Calculated properties

r2SCAN predicts that wurtzite-stannite Cu2HgGeS4 (Pmn21) has a net magnetic moment of 0.00 μB/atom.